LAK run on A-type praseodymium(III) oxide finished: formation energy from the elements = -3.58 eV per atom [experimental value: formation enthalpy -1823.4 kJ/mol (hexagonal, 298 K)]